{"compound": "Al(N(CH3)2)(CH3)2 adsorbate on the Al-terminated ZrAl3(110) surface (D0₂₃ structure)", "method": "rev-vdW-DF2", "remark": "some starts fell apart, so it may be short-lived", "C-N bond length within the adsorbate [Å]": 1.48}